DFT results

reactant complex of the gas-phase reaction CH3C(O)OH + Si(OCH3)(OSiH3)3 → CH3OH + Si(OSiH3)3(OC(O)(CH3)), singlet; second reactant: a molecular model of a methoxy group; surface modeled: silica
functional: ωB97M-V//ωB97X-D3(BJ)
remark: not checked against measurements
enthalpy at 298 K relative to the separated reactants: -46.4 kJ/mol

reaction Ir(MeCp)(cod)* + H* → Ir(cod)* + MeCpH* on Ir(211), MeCpH: 1-methylcyclopentadiene, cod: 1,5-cyclooctadiene
functional: RPBE//rev-vdW-DF2
remark: a much lower path may exist
activation barrier from the separately adsorbed reactants: 1.55 eV